With DFT-r2SCAN, we obtain for NbAuAl (#107) an average DOS within approximately ±0.2 eV of the Fermi level of 0.540 states/eV per atom, an average vF of 4.027 10⁵ m/s, a direction-averaged ωp of 4.150 eV, an unscreened plasma energy in the basal plane of 4.675 eV, a Drude plasma energy ħω_p along the c axis of 2.819 eV and a bulk resistivity × MFP, directional mean of 13.06 10⁻¹⁶ Ω m².
With DFT-HSE06, we obtain for Hf6NiGe2 (P-62m) (+1% uniaxial strain along [0001], other dimensions held) an average DOS within approximately ±0.2 eV of the Fermi level of 0.596 states/eV per atom.
With DFT (LDA), we obtain for HfSnS2Te2 (#156) an average DOS within approximately ±0.2 eV of the Fermi level of 0.226 states/eV per atom.
With LAK, we obtain for ordered W0.5Mo0.5Ru2Rh (#38) (using the WMoRu4Ag2 cell parameters) an average DOS within approximately ±0.2 eV of the Fermi level of 0.639 states/eV per atom.
With mBEEF, we obtain for ordered Sr0.5Ca0.5AuGa (#164) (+0.75% axial strain in the [1-100] direction) an average DOS within approximately ±0.2 eV of the Fermi level of 0.562 states/eV per atom and a tension-positive uniaxial stress of 1.285 GPa.
Calculations on Ta2ZrC3 (#71) with DFT-r2SCAN yield an average DOS within approximately ±0.2 eV of the Fermi level of 0.276 states/eV per atom, a direction-averaged ωp of 6.817 eV and a bulk resistivity × MFP, directional mean of 9.202 10⁻¹⁶ Ω m².
Calculations on NaO3 (#4) (under 5 GPa pressure) with DFT-r2SCAN (remark: doubtful: the cell's symmetry or starting geometry may have kept it from a lower structure) yield an average DOS within approximately ±0.2 eV of the Fermi level of 0.947 states/eV per atom.
Calculations on Pb3Si2C3 (#42) with DFT-HSE06 yield an average DOS within approximately ±0.2 eV of the Fermi level of 0.471 states/eV per atom.
With rev-vdW-DF2, we obtain for Ge3S4Se2 (P3m1) an average DOS within approximately ±0.2 eV of the Fermi level of 0.177 states/eV per atom.
With SCAN+rVV10, we obtain for Ti2Al (P63/mmc) an average DOS within approximately ±0.2 eV of the Fermi level of 1.032 states/eV per atom.
With optB88-vdW, we obtain for MnCo (Pm-3m) (+3.6% biaxial strain in the (110) plane) an average DOS within approximately ±0.2 eV of the Fermi level of 0.917 states/eV per atom, an average vF of 3.159 10⁵ m/s, a spin polarisation in the vicinity of the Fermi level of 80.33 %, a maximum local spin moment of 2.873 μ_B, a strain energy of 30.54 meV per atom and an average in-plane stress (σxx + σyy)/2 (tensile > 0) of 11.04 GPa.
Calculations on Ta3Rh5 (#65) ((001) biaxial strain, ε = -1.6%) with BEEF-vdW yield an average DOS within approximately ±0.2 eV of the Fermi level of 0.862 states/eV per atom, a strain energy of 6.574 meV per atom and an average in-plane stress (σxx + σyy)/2 (tensile > 0) of -4.224 GPa.
With SOGGA, we obtain for Sc2NiAg (#123) an average DOS within approximately ±0.2 eV of the Fermi level of 0.766 states/eV per atom and an average vF of 4.478 10⁵ m/s.
With DFT-r2SCAN, we obtain for BiCuO4 (#65) (+1% biaxial (001) strain at constant perpendicular cell length) an average DOS within approximately ±0.2 eV of the Fermi level of 0.384 states/eV per atom, a strain energy of 2.555 meV per atom and an average in-plane stress (σxx + σyy)/2 (tensile > 0) of 3.355 GPa.
With DFT (LDA), we obtain for Mg4RhAg (#123) (under 1.5 GPa pressure) an average DOS within approximately ±0.2 eV of the Fermi level of 0.282 states/eV per atom.
Calculations on RhSn2 (#225) ((001) biaxial strain, ε = -2%) with HISS yield an average DOS within approximately ±0.2 eV of the Fermi level of 0.277 states/eV per atom, an average vF of 10.61 10⁵ m/s, a strain energy of 9.323 meV per atom and an average in-plane stress (σxx + σyy)/2 (tensile > 0) of -3.349 GPa.
Calculations on La3CuGe3 (#44) (-3% biaxial (001) strain at constant perpendicular cell length) with BLYP yield an average DOS within approximately ±0.2 eV of the Fermi level of 0.758 states/eV per atom.
With AM05, we obtain for Ta2W3CN4 (#156) an average DOS within approximately ±0.2 eV of the Fermi level of 0.362 states/eV per atom.
Calculations on CdB (#166) with BEEF-vdW (remark: doubtful: it relaxed to a cell whose proportions differ from the given one's by over 8%) yield an average DOS within approximately ±0.2 eV of the Fermi level of 0.323 states/eV per atom and an average vF of 10.35 10⁵ m/s.
Calculations on ZrHf2Mo (#123) (using the ZrTi2Mo cell parameters) with vdW-DF3-opt1 yield an average DOS within approximately ±0.2 eV of the Fermi level of 1.326 states/eV per atom and an average vF of 4.251 10⁵ m/s.
With optB88-vdW, we obtain for Cu2VS4 (#111) an average DOS within approximately ±0.2 eV of the Fermi level of 0.801 states/eV per atom, a Voigt–Reuss–Hill shear modulus of 12.10 GPa, a VRH-averaged elastic modulus E of 31.80 GPa, an elastic tensor component C11 of 91.19 GPa, an elastic tensor component C12 of 14.01 GPa and an elastic tensor component C13 of 13.44 GPa.
Calculations on Ca3Ag2Al (Cmmm) with LAK yield an average DOS within approximately ±0.2 eV of the Fermi level of 0.495 states/eV per atom.
Calculations on Mg3Ca (I4/mmm) (on the lattice of Mg3Y) with optPBE-vdW yield an average DOS within approximately ±0.2 eV of the Fermi level of 0.660 states/eV per atom.
With optB86b-vdW, we obtain for TiMo4AlC2 (#187) an average DOS within approximately ±0.2 eV of the Fermi level of 0.640 states/eV per atom.